compound	case	theory	remark	principal ¹⁷⁷Hf hyperfine value (smallest in size) [MHz]	principal ¹⁷⁷Hf hyperfine value (middle in size) [MHz]	principal ¹⁷⁷Hf hyperfine value (largest in size) [MHz]
monoclinic HfO2	tungsten interstitial defect, charge -3, spin 1/2, about C1 symmetry, nucleus: Hf with 7 O at 2.05 to 2.24 Å, 4.4 Å from the atom with the most spin	DFT-HSE06	hardly checked against measurements for such a metal; this charge is never the stable one; the isotropic part lacks core polarization	11.1	11.4	13.4